## stepped Si(001)-(2×1) with nonrebonded SB steps, H-terminated except at the reaction site, reaction SiH3Cl(g) → SiH3* + Cl* (dissociative adsorption) at two neighbouring atoms of a step's edge (bare Si and bare Si), A = 4.73 nm² per surface cell
rev-vdW-DF2//r²SCAN+rVV10 results
remark: not checked against measurements
precursor-state adsorption energy before reaction (negative = bound): -0.30 eV
overall reaction energy, from the separated reactants to the product: -2.34 eV

## α-cristobalite SiO2(101) with 4.9 single silanols per nm², reaction O-H* + B(OEt)3 → O-B(OEt)2* + EtOH (first ligand exchange), 1.63 nm² cell
rev-vdW-DF2//r²SCAN+rVV10 results
remark: not checked against measurements
precursor-state adsorption energy before reaction (negative = bound): -0.96 eV
reaction energy ΔE, separated reactants → separated products: -0.30 eV
E_rxn at the most stable site found (separated products vs. separated reactants): -0.45 eV
reaction energy ΔE, separated reactants → adsorbed products (before desorption): -0.84 eV
E_des of the gaseous product: 0.54 eV